compound  space group  case  theory  net magnetic moment [μB per atom]
FeCoAu  Pmm2  -  GGA-PBE  1.5
trigonal Ni2Co4FeMn  P3m1, trigonal  -  GGA-PBEsol  1.1
cubic perovskite potassium nickel trifluoride  -  (001)-plane biaxial strain: -1.5%  GGA-PBE  0.0
LiSr3IrO6  R-3c  -0.5% biaxial strain in the (0001) plane  GGA-PBEsol  0.2